According to TASK, an In vacancy near the interface of Al2O3 on cation-terminated In0.5Ga0.5As(001) (3.3 Å into the In0.5Ga0.5As from interface 2, the lower cation-terminated (001) face of In0.5Ga0.5As against Al2O3, at a site bonded to 4 As) (remark: one site in one model; one charge is only metastable; the defect moves or rebonds away from this site; the same calculation in HSE06 missed its lab check) has a +2/+1 trap level above the In0.5Ga0.5As valence band edge of -0.59 eV.